We ran LDA on anatase-type TiO$_2$ ((001) film at 0% biaxial strain, space group I41/amd, the ideal anatase cell's axes a ≤ b) (remark: the same calculation in r2SCAN+rVV10 missed its lab check; r2SCAN+rVV10 missed a lab check of how strain shifts anatase's soft mode) and found that its ω$_{soft}$ (E ∥ a) is 240 cm^-1, its soft-mode frequency ω$_s$ in the b direction is 240 cm^-1, its soft-mode frequency along the c axis is 347 cm^-1, its relative weight of the soft mode in the phonon part of the permittivity (E ∥ a) is 0.76, its Δε$_{soft}$/ε$_{ion}$ along b is 0.76 and its proportion of the ionic dielectric response along c arising from the soft phonon is 1.

When rutile-type TiO$_2$ with 1 Sn substituted for Ti per 8 formula units ((101) film clamped to the lattice of SnO2, space group P1, the ideal rutile cell's axes) is calculated with r2SCAN+rVV10 (remark: this method missed its lab check; for one orientation of the dopants; the cell is polar, so this may be a frozen ferroelectric's response; r2SCAN+rVV10 missed a lab check of how strain shifts anatase's soft mode; undoped rutile TiO2 comes out much too soft), the ω$_{soft}$ (E ∥ a) is 62 cm^-1, the soft-mode frequency ω$_s$ in the b direction is 62 cm^-1, the soft-mode frequency along the c axis is 99 cm^-1, the relative weight of the soft mode in the phonon part of the permittivity (E ∥ a) is 0.39, the Δε$_{soft}$/ε$_{ion}$ along b is 0.32 and the proportion of the ionic dielectric response along c arising from the soft phonon is 0.46.